Computed values

PBE0-D3(BJ)//ωB97X-D3(BJ) gives the ionizing electron–LaO(OH) collision in the gas phase that yields the LaO cation, a neutral OH fragment and 2 free electrons (remark: not checked against measurements) a 0 K thermochemical threshold energy of 9.89 eV.